[HSE06 hybrid DFT] Co₂Pt intermetallic (#63), -1.2% uniaxial strain along [100]: calculated energy gap = 0.00 eV
[PET-MAD-S 1.6 (machine-learned potential)] MgSbF₅ (#71): enthalpy of formation = -2.92 eV atom⁻¹
[r2SCAN meta-GGA] strontium lutetium iron oxide (Sr₂LuFeO₆) (#225), +2% biaxial strain in the (001) plane (remark: not the ground state): highest spin magnetic moment among all atomic sites = 2.591 Bohr magnetons, energy relative to the unstrained structure = 9.710 meV/atom, ⟨σ∥⟩ (tension positive) = 6.233 GPa
[r2SCAN+rVV10] molybdenum zirconium titanium selenide (MoZrTiSe₆) (#8): mass per unit volume = 5.856 g/cm3, average nearest-neighbor distance ⟨dNN⟩ = 2.569 angstrom, cell parameter a = 18.45 angstrom, unit cell dimension b = 3.537 angstrom, lattice parameter c = 6.161 angstrom, angle between the a and c axes of the conventional cell = 90.07 °
[HSE06 hybrid DFT] manganese sulfide (#119) (remark: doubtful): hole effective mass (harmonic mean over directions) = 0.927 m₀
[r2SCAN meta-GGA] Ca₂Ni₃ intermetallic (#164): atomic volume = 22.2 Å³ per atom
[optB88-vdW] AuLi₂ intermetallic (#71) (remark: doubtful: it relaxed to a cell whose proportions differ from the given one's by over 8%): atomic volume = 15.2 Å³ per atom
[rMS-RPBEl] cobalt platinum oxide (CoPtO₄) (#109), no spin: D(E) averaged from about 0.4 eV below to about 0.4 eV above EF = 0.584 states/eV per atom